Computed values

Task: estimate the GGA-PBEsol result for Nd3AsSe3 [R3c, rhombohedral] (remark: 4f levels left out).
Answer: fixed-lattice dE_g/dT near 300 K -0.209 meV/K, ε_∞ (PBEsol) 13.70, static dielectric constant (PBEsol) 26.9 and mean polar-mode phonon energy ħω from DFT-PBEsol 22 meV